First-principles data

1. glassy La2Hf2O7, W_{Hf}, mean over sites: DFT-r2SCAN (remark: the same calculation in HSE06 failed its lab check; a learned potential made the glass) trap level Et − Ev (2+/+) 2.45 eV, trap level Et − Ev (+/0) 2.96 eV, acceptor ionization energy (0/-) 3.45 eV
2. glassy Al2HfO5, Ag_{i}, mean over sites: DFT-HSE06 (remark: this method failed its lab check; a learned potential made the glass) trap level Et − Ev (3+/2+) 0.49 eV, trap depth Ec − Et (3+/2+) 5.24 eV, trap level Et − Ev (2+/+) 0.94 eV, trap depth Ec − Et (2+/+) 4.79 eV, trap level Et − Ev (+/0) 4.79 eV, donor ionization energy (+/0) 0.94 eV
3. glassy ZnSnO3, C_{i}, mean over sites: DFT-r2SCAN (remark: the same calculation in HSE06 failed its lab check; a learned potential made the glass; only 2 of 6 sites gave a value) trap level Et − Ev (4+/3+) 1.42 eV, trap level Et − Ev (3+/2+) 0.64 eV, trap level Et − Ev (2+/+) 1.79 eV, trap level Et − Ev (+/0) 1.37 eV
4. amorphous TeO2, Ge on Te's site, mean over sites: DFT-HSE06 (remark: this method failed its lab check; a learned potential made the glass; the carrier often lies away from the defect) trap level Et − Ev (+/0) 0.64 eV, donor ionization energy (+/0) 3.28 eV, acceptor ionization energy (0/-) 2.95 eV, trap depth Ec − Et (0/-) 0.97 eV, trap level Et − Ev (-/2-) 1.78 eV, trap depth Ec − Et (-/2-) 2.14 eV
5. amorphous HfSiO4, W on Hf's site, mean over sites: DFT-HSE06 (remark: this method failed its lab check; a learned potential made the glass) trap level Et − Ev (2+/+) 2.72 eV, trap depth Ec − Et (2+/+) 3.22 eV, trap level Et − Ev (+/0) 3.69 eV, donor ionization energy (+/0) 2.25 eV, acceptor ionization energy (0/-) 4.69 eV, trap depth Ec − Et (0/-) 1.25 eV
6. amorphous La2Si2O7, Zn on La's site, mean over sites: DFT-r2SCAN (remark: the same calculation in HSE06 failed its lab check; a learned potential made the glass) acceptor ionization energy (0/-) 0.50 eV
7. glassy TiO2, Mn_{Ti}, mean over sites: DFT-r2SCAN (remark: the same calculation in HSE06 failed its lab check; a learned potential made the glass) trap level Et − Ev (+/0) 0.67 eV, acceptor ionization energy (0/-) 1.86 eV, trap level Et − Ev (-/2-) 2.50 eV, trap level Et − Ev (+/-) 1.26 eV
8. glassy Si3N4, Li_{i}, mean over sites: DFT-HSE06 (remark: this method failed its lab check in oxides; a learned potential made the glass; the carrier often lies away from the defect) trap level Et − Ev (+/0) 2.90 eV, donor ionization energy (+/0) 1.31 eV